Computed values

the reaction Ru(Me-amd)2* + O* → Ru(CH3NC(CH3)NCH2)(Me-amd)* + OH* on Ru(10-11) (Me-amd: N,N'-dimethylacetamidinate) was studied in rev-vdW-DF2, where its breaking C-H bond distance at the TS equals 1.60 Å, its length of the forming H-O bond in the transition state equals 1.09 Å, its modulus of the imaginary harmonic frequency of the transition structure on a rigid slab equals 623 cm-1, its total net Bader charge of the adsorbed species in the TS geometry equals -1.41 e and its zero-point vibrational energy correction to the forward reaction barrier equals -0.14 eV.